DFT results

When an H atom (neighbours Ga at 1.59 Å (which has 3 O), In at 2.40 Å (5 O); nearest O at 2.50 and 2.75 Å) at an O vacancy holding one H (charge +1; as H on metal; the missing O was bonded to 2 In and 1 Ga; nearest metals Ga at 1.7 Å, In at 2.4 Å, In at 2.6 Å, In at 3.3 Å and In at 3.6 Å) in amorphous In-Ga-Zn oxide (In:Ga:Zn = 4:1:1) is calculated with r²SCAN (remark: such values missed their lab check, which had only other elements; a learned potential made the glass), the ²H quadrupole coupling C_Q (eQV_zz/h) is 0.068 MHz and the EFG asymmetry parameter η is 0.15.

We ran PW6B95-D3(BJ)//ωB97X-D3(BJ) on an intermediate of the gas-phase ligand exchange MgCp2 + AlH3 → MgHCp + AlH2Cp (singlet spin state, old bonds retained alongside the new) (remark: not checked against measurements) and found that its enthalpy relative to the separated reactants at 298 K is -88.9 kJ mol⁻¹.

We ran r²SCAN on an O atom (bonded to 4 In; 3.04 Å from the defect) at an O vacancy (charge 0; the missing O was bonded to 4 In; nearest metals In at 1.5 Å, In at 2.2 Å, In at 2.2 Å, In at 2.5 Å and In at 3.7 Å) in amorphous InGaO_x (In/Ga = 3/1) (remark: such values missed their lab check; a learned potential made the glass) and found that its ¹⁷O quadrupole coupling C_Q (eQV_zz/h) is -1.99 MHz and its EFG asymmetry parameter η is 0.69.

When CHCHC* → CCHC* + H* on Si-terminated HfSi(210) (b < c < a) is calculated with optB88-vdW//rev-vdW-DF2 (remark: the same calculation in rev-vdW-DF2 missed its lab check), the intrinsic activation energy of the surface step, from the adsorbed reactant is 1.28 eV.

When the reaction (CH3)3CNH2* → CH3C(CH2)(CH3)NH2* + H* on Rh(111) precovered with 1.9 (MeCp) per nm² (1.57 nm² cell) is calculated with harmonic transition-state theory on RPBE//rev-vdW-DF2 (remark: any barrier to entering the layer is left out; may be too fast, as any rise to the separated fragments isn't counted), the log10 of the probability of reaction per impinging gas molecule at 300 °C, provided the layer does not block it is -15.9.

We ran DD-PBE0 on HSE06 geometries on a F_O-F_i pair in baddeleyite (zirconium dioxide) (charge +1, spin 1/2, on the O site with 3 Zr at a mean 2.09 Å, about C1 symmetry, nucleus: O with 3 Zr at 2.06 to 2.16 Å, 2.45 Å from the atom with the most spin) and found that its isotropic part of the ¹⁷O hyperfine tensor is -20.6 MHz, its anisotropic ¹⁷O hyperfine coupling constant b (A∥ = a + 2b) is -17.6 MHz, its e²qQ/h for ¹⁷O is -1.37 MHz and its Voronoi spin population of the atom is 0.103 electrons.

When the Au_Hf defect in ordered Hf0.5Zr0.5O2 (space group P21, #4) (ordered phase of the alloy) is calculated with DD-RSH-CAM (remark: spin-orbit coupling matters here, and is left out; less sure for a partly filled d or f shell), the trap level E_t − E_v (+/0) is 1.75 eV, the trap depth E_c − E_t (+/0) is 4.97 eV, the trap level E_t − E_v (0/-) is 2.13 eV, the trap depth E_c − E_t (0/-) is 4.59 eV, the trap level E_t − E_v (-/2-) is 3.35 eV and the trap depth E_c − E_t (-/2-) is 3.37 eV.

When the etch step *Y + *OH + HF(g) + NH3(g) → *Y-F + H2O(g) + NH3(g) (HF turning OH into H2O, with NH3 as the proton's relay) on hydroxylated bixbyite Y2O3(111), with 3.1 bridging OH per nm² (1.94 nm² supercell) is calculated with r2SCAN+rVV10, the difference in zero-point vibrational energy between the separated products and the separated reactants is 0.02 eV.

When the Ta_i defect in 4H-silicon carbide (space group P63mc, #186) (4H polytype, charge +2, spin 1/2, about Cs symmetry, nucleus: C with 3 Si at 1.84 to 1.93 Å and 1 Ta at 2.03 Å, 2.03 Å from the atom with the most spin) is calculated with HSE, the ¹³C isotropic hyperfine parameter a_iso is -6.54 MHz, the axial component b of the carbon-13 hyperfine tensor (A∥ = a + 2b) is 9.39 MHz, the Voronoi spin population of the atom is 0.085 electrons and the PAW-sphere p spin population of the atom is 0.032 electrons.

When the etch step (*N)2SiF2 + PF3(g) → (*N)SiF3 + *N(PF2) (PF3 breaking the Si-N back bond; once the site has reacted with 1 HF; the site also has a dative bond to *NH2) on β-Si3N4(0001) with 6.0 NH2 and 6.0 NH per nm² (1.50 nm² cell) is calculated with transition-state theory on HSE06-D3(BJ)//r2SCAN+rVV10 (remark: r2SCAN+rVV10 missed its lab check on barriers; other bonds change too), the log10(r/s⁻¹) for barrier crossing per vacant site from the gas at 1 Torr and 25 °C is -33.0, the log10(r/s⁻¹) for barrier crossing per vacant site from the gas at 1 Torr and 250 °C is -18.6, the log10(r/s⁻¹) for barrier crossing per vacant site from the gas at 1 Torr and 600 °C is -10.7, the base-10 logarithm of the first-order rate constant in s⁻¹ for reaction of the adsorbed reactant at 25 °C is -28.5, the base-10 logarithm of the first-order rate constant in s⁻¹ for reaction of the adsorbed reactant at 250 °C is -11.5 and the base-10 logarithm of the first-order rate constant in s⁻¹ for reaction of the adsorbed reactant at 600 °C is -2.5.

When the third transition state in the aqueous cleavage of the Si-N bond of Si(NH2)F2-NHSiH3 (a cluster model of silicon nitride) by H2F3⁻ (3 further explicit waters, etchant at 1 mol/L, associative path; at this point: Si-O forms) is calculated with ωB97M-V/SMD//B3LYP-D4, the Wiberg bond index (WBI) for the Si-N bond to the departing group is 0.78, the IAO charge on the central Si atom is 1.93 e, the IAO charge on the leaving N is -1.18 e and the Si-O Wiberg bond order (forming bond) is 0.09.

When the reaction TiCpCl3(g) + 7/2 SiH4(g) → TiSi2(s) + CpH(g) + 3/2 SiCl2(g) + 13/2 H2(g) is calculated with ωB97M-V with measured sublimation enthalpies and rev-vdW-DF2's formation energy of the solid (remark: this method missed its lab check), the reaction enthalpy at 298 K is 1.73 eV.

When the activated complex for boron diffusion into the aluminum-terminated (100) face of NiAl (B coverage 1.5 atoms/nm², between the most stable surface site and the most stable subsurface site up to 2.15 Å deep) is calculated with rev-vdW-DF2 (remark: the saddle leads to a state with a displaced host atom), the maximum atomic displacement d_max in the host is 1.50 Å and the deformation energy E_def of the host lattice is 1.72 eV.

We ran DD-RSH-CAM on the Mo_i defect in ordered Sc0.125Al0.875N (space group Cm, #8) (ordered phase of the alloy) (remark: a lower state may be missing; a charge may not be stable; a further charge may be stable; this method missed its lab check) and found that its minimum stable charge q_min is -3 e.

We ran r²SCAN on the Sc_Si defect in nickel monosilicide (space group Pnma, #62) and found that its Sc Bader charge is 1.54 e, its atomic magnetic moment of scandium is 0 μ_B, its defect relaxation volume is 7.4 Å3, its closest Sc-Ni contact is 2.42 Å and its closest Sc-Si contact is 2.78 Å.

When Nb on Al's site in InAl3As4 (space group P-43m) (an ordered alloy) is calculated with r²SCAN, the closest niobium–arsenic distance, charge state +2 is 2.50 Å, the off-centre displacement of the Nb atom at charge +2 is 0.02 Å, the closest niobium–arsenic distance, charge state +1 is 2.54 Å, the off-centre displacement of the Nb atom at charge +1 is 0.01 Å, the closest niobium–arsenic distance, charge state 0 is 2.57 Å and the off-centre displacement of the Nb atom at charge 0 is 0.01 Å.